DFT results

DFT-r2SCAN predicts that Sr₂Zn₃SnGe₄ (No. 115) has an electric field gradient (EFG) V_zz at strontium nuclei of 0.70 ×10²¹ V/m², a η_Q(Sr) of 0.53, a magnitude of the Sr quadrupole coupling constant of 5.13 MHz, a highest-frequency Sr NQR line of 0.835 MHz, an electric field gradient (EFG) V_zz at tin nuclei of -14.3 ×10²¹ V/m² and a η_Q(Sn) of 0.00.
DFT-r2SCAN gives PdAg₅Au₆ (No. 12) an electric field gradient (EFG) V_zz at palladium nuclei of -2.38 ×10²¹ V/m², a η_Q(Pd) of 0.01, a magnitude of the Pd quadrupole coupling constant of 38.0 MHz and a highest-frequency Pd NQR line of 11.4 MHz.